- SiH2F* dissociation to SiH2* + F* over the Ru/Si-terminated CsCl-type RuSi(110) slab: rev-vdW-DF2 F-Si distance in the transition state (breaking bond) 2.42 Å, magnitude of the transition state's imaginary frequency (rigid slab) 95 cm-1, net Bader charge on the adsorbate in the transition state -0.40 e, zero-point correction to the forward barrier -0.04 eV